Simulation summary

Crystal	Space group	Method	Remark	Result
RhCdKF6	Imma	DFT-r2SCAN	-	electrons per atom (filled shells, F 2p) 5.7; band centre from the valence band top (filled shells, F 2p) -4.17 eV
Zr2MoRu	P4/mmm	DFT-r2SCAN	-	absorption of a small sphere in water (400 to 700 nm) 13 μm²/μm³; absorption of a small sphere in water (700 to 1350 nm) 5.3 μm²/μm³
AgZrSc2O	P4/mmm	DFT-r2SCAN	-	reflectance (450 nm) 56 %; reflectance (550 nm) 53 %; reflectance (633 nm) 51 %; reflectance (650 nm) 52 %
PtZrHf	Fmmm	DFT-r2SCAN	-	states at Fermi level with spin-orbit coupling 0.87 per eV per atom; cohesive energy with spin-orbit coupling 6.41 eV/atom
AlTaO4	Pbcn	DFT-r2SCAN	-	field gradient Vzz (Al) -0.56 ×10²¹ V/m²; field gradient's asymmetry (Al) 0.60; quadrupole coupling size (Al) 2.00 MHz; highest NQR line (Al) 0.565 MHz; field gradient Vzz (Ta) -11.3 ×10²¹ V/m²; field gradient's asymmetry (Ta) 0.55
Ga4CuCo5	P4/mmm	DFT-r2SCAN	metallic, and in good metals electrons carry most of the heat	bulk over shear modulus 2.19; longitudinal sound speed 5.57 km/s; transverse sound speed 2.97 km/s; mean sound speed 3.31 km/s; Debye temperature 434 K; minimum lattice thermal conductivity 1.2 W/(m K)
ZrCr2O8	P-3m1	r²SCAN+rVV10 shifted to the HSE06 gap	-	onset of direct absorption at 1 per μm 3.46 eV; calculated onset above band gap 0.13 eV; onset of direct absorption at 10 per μm 3.74 eV; direct absorption at 589 nm 0.00 per μm; efficiency of an ideal solar cell 0.5 μm thick by direct absorption 1.4 %
Al4CuPdBa2	Amm2	DFT-r2SCAN	-	quadrupole coupling size (Cu) 11.1 MHz; highest NQR line (Cu) 6.20 MHz
FeSrLiF6	P21/c	DFT-HSE06	-	calculated band gap 5.38 eV
SnInBa2O6	Fm-3m	DFT-HSE06	-	calculated gap of one spin 3.78 eV
Ni3TaMg2Sb3	Cc	DFT-r2SCAN	-	energy above hull 0.0 meV/atom; cohesive energy 4.13 eV/atom; density 7.90 g/cm³; formation energy with spin-orbit coupling -0.462 eV/atom
C6H6O2S	P21/c	r²SCAN+rVV10	-	bulk modulus 14 GPa